Si(111), with one H on each top Si atom, etch step H2O2(g) → H2O (near the surface, with no covalent bond to it) + O (on its neighbour Si and the site's own Si), with the surface's Si-Si (the named bond) parted (the first reaction of H2O2 near the Si-Si back bond of (*Si)2SiF2; once the site has reacted with 1 HF), 1.15 nm² cell / transition-state theory on RPBE//r2SCAN+rVV10 (remark: r2SCAN+rVV10 missed its lab check on barriers; another bond may react more easily) / log10 of the reaction rate per free site (s⁻¹) from the gas at 1 Torr and 25 °C: -9.3 / log10 of the reaction rate per free site (s⁻¹) from the gas at 1 Torr and 250 °C: -4.6 / log10 of the reaction rate per free site (s⁻¹) from the gas at 1 Torr and 600 °C: -2.0
Ag substituting for B in free-standing single-layer h-BN / DFT-HSE06 (remark: depends on the cell's size; not checked against measurements) / formation energy when neutral (from fcc Ag and α-B): 9.60 eV
InGaZnO4 (R3m) containing 1.4×10²¹ cm⁻³ of Ta_Ga defects (11.1% of Ga sites), ordered uncharged dopants in a crystal with separate gallium and zinc layers, r2SCAN-optimized lattice of the undoped material, spin-orbit effects ignored / HSE06 on r2SCAN geometries (remark: this method missed its lab check) / optical effective mass for E ∥ c (pure host, rigid bands, equal electron count): 1.05 m_0 / optical effective mass normal to c of the undoped host at the same electron density in the rigid-band approximation: 0.514 m_0
Mo monomer on Mo(100) / DFT-PBEsol / shortest interatomic distance to Mo at the top of the lowest hopping barrier: 2.26 Å / saddle-point height over the outermost atom of the clean surface, lowest-energy hopping path: 1.78 Å / Bader charge at the transition state for the most favourable hop: -0.06 e / magnitude of the Hirshfeld atomic spin population N↑ − N↓ of the adatom at the easiest hop's saddle point: 0.00 μB
clean (-111)-oriented slab of monoclinic HfO2, ligand transfer O* + CCl4 → O-CCl3* + Cl*, which hands Cl to a top Hf atom (originally bonded to 6 O), 1.31 nm^2 surface supercell / rev-vdW-DF2//r2SCAN+rVV10 (remark: not checked against measurements) / E_ads of the reactant prior to reaction (more negative = stronger binding): -0.66 eV
SiCl(a) → Cl(a) + Si(a) dissociation step on the Cu(111) facet / harmonic transition-state theory on RPBE//rev-vdW-DF2 / log10(kf/s⁻¹) at 200 °C: 3.3 / log10(kf/s⁻¹) at 300 °C: 4.9 / log10(kf/s⁻¹) at 400 °C: 6.1 / common logarithm of the rate constant of the back reaction in s⁻¹ per site, at 300 °C and unit coverages: 10.4
reaction HCl + Sb(OH)2(OSb(OH)2) → SbCl(OH)2 + Sb(OH)3 in aqueous solution, undissociated solutes at 1 mol L⁻¹ in pure water, no explicit solvent molecules / DLPNO-CCSD(T)/CBS//B3LYP-D4 plus ωB97M-V/SMD solvation (remark: checked against only a few measurements) / ΔG at 25 °C: -49.4 kJ mol⁻¹
reaction Mo((CH3)3CN)* → Mo* + (CH3)3CN* on Si-terminated tetragonal MoSi2(112) / rev-vdW-DF2 (remark: a much lower path may exist) / stretched Mo-N bond length in the TS geometry (bond breaking): 2.98 Å / transition-state imaginary-mode wavenumber with immobile slab atoms, sign dropped: 136 cm-1 / q_Bader(ads) at the TS: -0.97 e / E_ZPE(TS) − E_ZPE(IS): -0.05 eV